DFT results

We ran PET-OMat-S (machine-learned potential) on Rh2Pt4In3Sn5 [Pm] and found that its shear modulus (Hill average) is 29.01 GPa, its Young's modulus (Hill average) is 79.53 GPa, its highest zone-centre vibration of the computed cell is 189.1 cm⁻¹, its energy of mixing from RhPt2Sn4 and RhPt2In4 in the R-3m structure is -10.99 meV/atom, its Poisson's ratio (Hill average) is 0.371 and its longitudinal speed of sound in a polycrystal is 3.643 km/s.
We ran MACE-MPA-0 (machine-learned potential) on RbSn2Cl5 [I4/mcm] and found that its shear modulus (Hill average) is 5.57 GPa, its Young's modulus (Hill average) is 13.79 GPa, its elastic constant C11 is 14.54 GPa, its elastic constant C12 is 7.37 GPa, its elastic constant C13 is 4.67 GPa and its elastic constant C33 is 16.40 GPa.
We ran PBEsol on rhombohedral Ti₃Si₄C₇ [No. 160] and found that its shear modulus (Hill average) is 53.79 GPa, its Young's modulus (Hill average) is 147.8 GPa, its elastic constant C11 is 365.1 GPa and its elastic constant C12 is 116.3 GPa.
When orthorhombic Na₂SnCl₄ (sodium tin chloride) [No. 65] is calculated with PET-OMat-S (machine-learned potential), the shear modulus (Hill average) is 7.98 GPa, the Young's modulus (Hill average) is 20.28 GPa, the Poisson's ratio (Hill average) is 0.271, the longitudinal speed of sound in a polycrystal is 3.142 km/s, the transverse speed of sound in a polycrystal is 1.761 km/s and the elastic Debye temperature is 191.6 K.
When tetragonal CaPdNiP₂ (calcium palladium nickel phosphide) [No. 119] is calculated with MACE-MPA-0 (machine-learned potential), the shear modulus (Hill average) is 43.10 GPa, the Young's modulus (Hill average) is 114.9 GPa, the elastic constant C11 is 177.8 GPa, the elastic constant C12 is 59.55 GPa, the elastic constant C13 is 94.06 GPa and the elastic constant C33 is 190.2 GPa.
We ran PET-MAD-S 1.6 (machine-learned potential) on monoclinic PdAuCuSn₄ intermetallic [No. 10] and found that its shear modulus (Hill average) is 25.54 GPa, its Young's modulus (Hill average) is 69.35 GPa, its highest zone-centre vibration of the computed cell is 209.1 cm⁻¹, its energy of mixing from Pd2CuSn4 and Au2CuSn4 in the R-3m structure is -3.513 meV/atom, its Poisson's ratio (Hill average) is 0.358 and its longitudinal speed of sound in a polycrystal is 3.545 km/s.
We ran PBEsol on orthorhombic ferrous selenate [No. 31] (remark: not the ground state) and found that its shear modulus (Hill average) is 35.69 GPa, its Young's modulus (Hill average) is 93.74 GPa, its largest spin moment on one atom is 3.468 μB, its Poisson's ratio (Hill average) is 0.313, its longitudinal speed of sound in a polycrystal is 5.264 km/s and its transverse speed of sound in a polycrystal is 2.745 km/s.
When LaTiIr2Ga [I-4m2] is calculated with PET-OMat-S (machine-learned potential), the shear modulus (Hill average) is 22.23 GPa, the Young's modulus (Hill average) is 63.11 GPa, the elastic constant C11 is 154.4 GPa, the elastic constant C12 is 113.9 GPa, the elastic constant C13 is 114.0 GPa and the elastic constant C33 is 189.7 GPa.
We ran PBEsol on Cd5SSeTe3 [R3m] and found that its shear modulus (Hill average) is 14.51 GPa, its Young's modulus (Hill average) is 39.38 GPa, its elastic constant C11 is 69.19 GPa, its elastic constant C12 is 35.20 GPa, its elastic constant C13 is 32.19 GPa and its elastic constant C33 is 75.16 GPa.
When MnTi2S4 [C2/m] is calculated with PET-OMat-S (machine-learned potential), the shear modulus (Hill average) is 41.79 GPa, the Young's modulus (Hill average) is 102.6 GPa, the Poisson's ratio (Hill average) is 0.227, the longitudinal speed of sound in a polycrystal is 5.537 km/s, the transverse speed of sound in a polycrystal is 3.290 km/s and the elastic Debye temperature is 420.7 K.
We ran EAM (force field) on hexagonal TiCu₂ intermetallic [No. 191] and found that its shear modulus (Hill average) is 43.31 GPa, its Young's modulus (Hill average) is 114.0 GPa, its elastic constant C11 is 190.6 GPa, its elastic constant C12 is 78.90 GPa, its elastic constant C13 is 48.03 GPa and its elastic constant C33 is 200.4 GPa.
We ran PET-OMat-S (machine-learned potential) on Ti9Al4Ga2 [Cm] and found that its shear modulus (Hill average) is 41.96 GPa, its Young's modulus (Hill average) is 112.0 GPa, its highest zone-centre vibration of the computed cell is 343.6 cm⁻¹, its energy of mixing from Ti3Al2 and Ti3Ga2 in the R-3m structure is -1.541 meV/atom, its Poisson's ratio (Hill average) is 0.334 and its longitudinal speed of sound in a polycrystal is 6.078 km/s.